First-principles data

Ni3Sn2Sb(110) surface (No. 63), 11.8 Å thick film / r2SCAN / surface energy σ 1.29 J/m^2
ordered Zr0.4Ti0.6C (No. 166), neutral C vacancy defect (site 3 of 3), 40-atom supercell / PBEsol / density of states within about 0.4 eV of the Fermi energy 0.214 states/eV per atom
LaAuO (No. 166) / PBEsol / formation energy from the elements -2.13 eV atom⁻¹
La2LuScO6 (P3m1) / PBEsol (remark: doubtful: the cell is unstable against strain in DFT) / C11 208.6 GPa / C12 156.7 GPa / C13 86.24 GPa / C33 148.9 GPa / C44 66.89 GPa
GaBP2 (No. 156), neutral P-on-Ga antisite defect (site 1 of 2), 32-atom supercell / r2SCAN / mean outward NN displacement Δr around the defect 0.055 angstrom / largest atomic shift in the host crystal 0.166 angstrom
CaPtAl, (10-10) film, about 12 Å thick (on the ordered crystal's own axes), with Mg for the outermost Ca / PBEsol / electron work function 3.77 eV
WB2 (No. 166) / r2SCAN / lattice parameter a 3.008 angstrom / c lattice constant 20.96 angstrom / crystal density 12.46 g cm⁻³ / ⟨dNN⟩ 1.934 angstrom / shortest interatomic distance d_min 1.738 angstrom; vs measured: WB2 (hexagonal): density 12.75 g/cm³
SrCaAg2As2 (P-3m1), (11-20) surface, 8.9 Å film / HSE06 / computed minimum vertical band gap 0.638 eV
CaNiPN (P4/nmm), (100) surface, 9.0 Å film / LDA / density of states within about 0.2 eV of the Fermi energy 0.440 states/eV per atom
RhNiP(10-10) surface (No. 189), 15.3 Å thick film / optB88-vdW / density of states within about 0.2 eV of the Fermi energy 0.573 states/eV per atom
LaRh2B2N(100) surface (No. 139), 5.8 Å thick film / HSE06 / computed energy gap 0.00 eV
Ca2Au4InAl3 (No. 115), neutral In-on-Au antisite defect (site 1 of 3), 30-atom supercell, elemental reference states / PBEsol / energy of formation 0.98 eV
LaLu2AlO6(110) surface (No. 31), 9.3 Å thick film / mBEEF / computed energy gap 2.80 eV
KBaSb (No. 194) / PBEsol / average volume per atom 37.4 Å3/atom
tetragonal PbTiO3 (No. 99), vanadium substitutional on Ti, x_V = 8.33% / LDA+U / net magnetic moment of the simulation cell (spin only) 1 μ_B / largest local magnetic moment (spin contribution) 0.975 μ_B
YAsS4 (No. 2), nanosheet, thickness of 2 layers / rev-vdW-DF2 / valence band maximum below the vacuum level 6.63 eV
chalcopyrite MgSiP2 (No. 122), Ag substitutional on Mg, 1/10 substitution / PBEsol / substitution energy E_sub 1.87 eV
Ta3NbCo4P4 (Pm) / SOGGA11 / average volume per atom 13.2 Å3/atom
TiTaRu2 (No. 65), Nb substitutional on Ti (site 2 of 2), 1/6 substitution / r2SCAN / substitution energy E_sub 1.41 eV
Rb2HfCl6, (10-11) film, about 12 Å thick ({111} on the underlying cubic axes) / PBEsol / electron affinity (EA) 2.73 eV
CoNiMn2 (No. 123) / revTPSS / total magnetic moment per atom 2.26 μB/atom
AgSn2GeAs4 (I-42m), neutral Ge-on-Sn antisite, 32-atom cell / AM05 / density of states within about 0.4 eV of the Fermi energy 0.331 states/eV per atom
SrCa4Au2 (No. 11) / MACE-MPA-0 (machine-learned potential) / wavenumber of the lowest-lying optical phonon at the Brillouin zone centre (negative if imaginary) 16.20 cm⁻¹
FeCu2Al4 (No. 139), Co substitutional on Cu, x_Co = 10% / r2SCAN / lattice parameter a 4.045 angstrom / c lattice constant 11.65 angstrom / ⟨d⟩ from the doped site to its 13 NNs 2.645 angstrom / lattice volume change on a per-atom basis -0.677 %
Ti4IrCo (No. 123), W substitutional on Ti (next to 4 Co, 1 Ir and 9 Ti), 1/16 substitution / r2SCAN / lattice parameter a 3.031 angstrom / c lattice constant 9.690 angstrom / ⟨d⟩ from the doped site to its 14 NNs 2.847 angstrom / lattice volume change on a per-atom basis -0.076 %
RbEuS2(11-20) surface (No. 166), 8.3 Å thick film / HISS (remark: doubtful: the result may have an error that comes from the set-up or the analysis) / largest local magnetic moment (spin contribution) 6.111 μ_B
SnSi9 (I-4), Ga substituting for Sn, 1 in 4 / HSE06 / computed largest Eg near the Fermi energy 1.072 eV / computed HOMO-LUMO energy gap ΔEHL 0.000 eV
Ti5Ru4Pd (No. 123) / HSE06 / computed energy gap 0.00 eV
Mg4CuO5 (No. 139) / r2SCAN / average volume per atom 9.3 Å3/atom
Sn3Ge3Si2 (R3m), neutral Si vacancy (site 2 of 2), 32-atom cell, from the pure elements / PBEsol (remark: doubtful: a label or description may not fit the structure that was computed) / energy of formation 0.65 eV
BaEu2NiO5 (No. 71) / HSE06 (remark: doubtful) / computed energy gap 0.91 eV
Zr4AuSnC2 (No. 187), neutral C self-interstitial, 32-atom supercell, elemental reference states / SOGGA (remark: doubtful: it includes the strain energy of another functional's geometry) / energy of formation 0.74 eV